First-principles data

* LiGe3SbTe5 (R3m): r2SCAN+rVV10 average QTAIM atomic volume of Li 4.2 Å³, average QTAIM atomic volume of Ge 20.7 Å³, average QTAIM atomic volume of Sb 24.7 Å³, average QTAIM atomic volume of Te 36.5 Å³
* monoclinic InAuRuLa2 (No. 11): DFT (r2SCAN) average QTAIM atomic volume of La 23.7 Å³, average QTAIM atomic volume of Ru 24.0 Å³, average QTAIM atomic volume of Au 32.2 Å³, average QTAIM atomic volume of In 25.0 Å³
* Zr3GeP (Cmcm): DFT (r2SCAN) average QTAIM atomic volume of Zr 16.9 Å³, average QTAIM atomic volume of Ge 26.8 Å³, average QTAIM atomic volume of P 23.0 Å³
* monoclinic RhBiLa2O6 (No. 14): DFT (r2SCAN) average QTAIM atomic volume of La 18.3 Å³, average QTAIM atomic volume of Bi 16.6 Å³, average QTAIM atomic volume of Rh 12.2 Å³, average QTAIM atomic volume of O 13.0 Å³
* monoclinic CuPdY2 (No. 11): DFT (r2SCAN) average QTAIM atomic volume of Y 17.0 Å³, average QTAIM atomic volume of Pd 29.6 Å³, average QTAIM atomic volume of Cu 24.3 Å³
* monoclinic Al2CuLa8 (No. 12): DFT (r2SCAN) average QTAIM atomic volume of La 30.1 Å³, average QTAIM atomic volume of Cu 28.4 Å³, average QTAIM atomic volume of Al 34.7 Å³
* tetragonal ZnFr3Br5 (No. 140): r2SCAN+rVV10 average QTAIM atomic volume of Fr 43.5 Å³, average QTAIM atomic volume of Zn 13.5 Å³, average QTAIM atomic volume of Br 42.2 Å³
* tetragonal GaSrN (No. 129): DFT (r2SCAN) average QTAIM atomic volume of Sr 17.5 Å³, average QTAIM atomic volume of Ga 20.1 Å³, average QTAIM atomic volume of N 18.4 Å³
* monoclinic C13H8ClCuN5O (No. 11): r2SCAN+rVV10 average QTAIM atomic volume of Cu 11.0 Å³, average QTAIM atomic volume of C 8.9 Å³, average QTAIM atomic volume of O 17.0 Å³, average QTAIM atomic volume of N 13.3 Å³, average QTAIM atomic volume of H 5.9 Å³, average QTAIM atomic volume of Cl 30.6 Å³
* Rb3Lu(BO3)2 (P-3m1): DFT (r2SCAN) average QTAIM atomic volume of Rb 24.8 Å³, average QTAIM atomic volume of Lu 12.0 Å³, average QTAIM atomic volume of B 1.7 Å³, average QTAIM atomic volume of O 16.3 Å³
* CrNiAl2 (P4/mmm): DFT (r2SCAN) average QTAIM atomic volume of Cr 15.3 Å³, average QTAIM atomic volume of Ni 18.3 Å³, average QTAIM atomic volume of Al 9.0 Å³
* orthorhombic Au6AgPd5 (No. 65): DFT (r2SCAN) average QTAIM atomic volume of Pd 15.3 Å³, average QTAIM atomic volume of Ag 14.8 Å³, average QTAIM atomic volume of Au 17.5 Å³
* monoclinic TaMnBa2O6 (No. 15): r2SCAN+U average QTAIM atomic volume of Ba 21.0 Å³, average QTAIM atomic volume of Mn 8.0 Å³, average QTAIM atomic volume of Ta 8.9 Å³, average QTAIM atomic volume of O 12.6 Å³
* rhombohedral Zn2Au4CaSr (No. 166): DFT (r2SCAN) average QTAIM atomic volume of Sr 19.7 Å³, average QTAIM atomic volume of Ca 14.2 Å³, average QTAIM atomic volume of Au 28.3 Å³, average QTAIM atomic volume of Zn 15.9 Å³
* triclinic C3H11NO7P2Zn (No. 2): r2SCAN+rVV10 average QTAIM atomic volume of N 8.7 Å³, average QTAIM atomic volume of H 4.1 Å³, average QTAIM atomic volume of Zn 11.1 Å³, average QTAIM atomic volume of C 9.6 Å³, average QTAIM atomic volume of P 3.4 Å³, average QTAIM atomic volume of O 17.3 Å³
* LaScNpO6 (P-31c): r2SCAN+U average QTAIM atomic volume of La 19.6 Å³, average QTAIM atomic volume of Sc 8.5 Å³, average QTAIM atomic volume of Np 14.0 Å³, average QTAIM atomic volume of O 15.5 Å³
* C16H12 (P21/c): r2SCAN+rVV10 average QTAIM atomic volume of C 11.1 Å³, average QTAIM atomic volume of H 6.9 Å³
* FeIrZn (Cmcm): DFT (r2SCAN) average QTAIM atomic volume of Fe 10.1 Å³, average QTAIM atomic volume of Ir 18.4 Å³, average QTAIM atomic volume of Zn 11.4 Å³
* orthorhombic CoVB3 (No. 63): DFT (r2SCAN) average QTAIM atomic volume of V 7.8 Å³, average QTAIM atomic volume of Co 9.0 Å³, average QTAIM atomic volume of B 7.2 Å³
* hexagonal PtSc6Se2 (No. 189): DFT (r2SCAN) average QTAIM atomic volume of Sc 14.2 Å³, average QTAIM atomic volume of Pt 37.0 Å³, average QTAIM atomic volume of Se 30.0 Å³
* monoclinic PaSm2Rb2Te6 (No. 12): r2SCAN+rVV10 average QTAIM atomic volume of Rb 30.6 Å³, average QTAIM atomic volume of Sm 20.1 Å³, average QTAIM atomic volume of Pa 23.3 Å³, average QTAIM atomic volume of Te 50.9 Å³
* orthorhombic U2PaO8 (No. 51): DFT (r2SCAN) average QTAIM atomic volume of Pa 15.3 Å³, average QTAIM atomic volume of U 14.9 Å³, average QTAIM atomic volume of O 15.6 Å³
* tetragonal Pb2Zr6O (No. 128): DFT (r2SCAN) average QTAIM atomic volume of Zr 18.7 Å³, average QTAIM atomic volume of Pb 30.7 Å³, average QTAIM atomic volume of O 10.8 Å³
* Hg2SnBr8 (C2/m): r2SCAN+rVV10 average QTAIM atomic volume of Hg 26.4 Å³, average QTAIM atomic volume of Sn 14.9 Å³, average QTAIM atomic volume of Br 36.3 Å³
* orthorhombic Ga10NiNd3 (No. 47): DFT (r2SCAN) average QTAIM atomic volume of Nd 21.2 Å³, average QTAIM atomic volume of Ni 14.5 Å³, average QTAIM atomic volume of Ga 19.6 Å³
* Ca5In4Ga (P4/mmm): DFT (r2SCAN) average QTAIM atomic volume of Ca 15.4 Å³, average QTAIM atomic volume of In 40.5 Å³, average QTAIM atomic volume of Ga 35.8 Å³
* monoclinic Al2Cu2Ni (No. 15): DFT (r2SCAN) average QTAIM atomic volume of Ni 16.9 Å³, average QTAIM atomic volume of Cu 14.7 Å³, average QTAIM atomic volume of Al 7.4 Å³
* CuZn2F8 (P-1): r2SCAN+rVV10 average QTAIM atomic volume of Cu 6.5 Å³, average QTAIM atomic volume of Zn 8.9 Å³, average QTAIM atomic volume of F 12.5 Å³
* orthorhombic Ag2CoSc3 (No. 65): DFT (r2SCAN) average QTAIM atomic volume of Sc 11.7 Å³, average QTAIM atomic volume of Co 23.0 Å³, average QTAIM atomic volume of Ag 26.5 Å³
* orthorhombic SnZn2La2 (No. 65): DFT (r2SCAN) average QTAIM atomic volume of La 24.8 Å³, average QTAIM atomic volume of Zn 22.0 Å³, average QTAIM atomic volume of Sn 34.9 Å³
* monoclinic TaCo2Te6 (No. 12): r2SCAN+rVV10 average QTAIM atomic volume of Co 11.9 Å³, average QTAIM atomic volume of Ta 15.3 Å³, average QTAIM atomic volume of Te 31.3 Å³
* orthorhombic BaSb2Xe5F22 (No. 69): DFT (r2SCAN) average QTAIM atomic volume of Ba 23.2 Å³, average QTAIM atomic volume of Sb 8.2 Å³, average QTAIM atomic volume of Xe 33.9 Å³, average QTAIM atomic volume of F 16.1 Å³